DFT results

orthorhombic Y2Mo3O12 (space group Pbcn) was studied in r2SCAN shifted to the HSE06 gap, where its index of refraction along a at a wavelength of 589 nm equals 1.79, its refractive index for 589 nm light polarised parallel to the b-axis equals 1.80 and its RI at 589 nm (along c) equals 1.80. Experimentally, Y2Mo3O12 (phase not stated) has a refractive index of 2.03 (at 589 nm, in the basal plane). Experimentally, Y2Mo3O12 (tetragonal, P-421m) has a refractive index of 2.043 (at 533 nm, along c).
Within r2SCAN, Mg2AuZn3 (space group Fmmm) is found to have a ⟨V_Bader⟩(Mg) of 6.1 Å3, a ⟨V_Bader⟩(Au) of 29.4 Å3 and a ⟨V_Bader⟩(Zn) of 19.6 Å3.